DFT results

| compound | symmetry | system | method | result |
|---|---|---|---|---|
| Ba3 Hf4 O12 Sr1 | Amm2, #38 | +1.2% (001) biaxial strain | r²SCAN | energy relative to the unstrained cell 4.066 meV/atom; mean in-plane stress, positive in tension 3.710 GPa |
| Al5 P4 Sb1 | R3m, #160 | (0001) in-plane biaxial strain of +1%, no out-of-plane cell relaxation | GGA-PBEsol | density of states within about 0.2 eV of the Fermi level 0.045 states/eV per atom; energy relative to the unstrained cell 2.291 meV/atom; mean in-plane stress, positive in tension 1.722 GPa |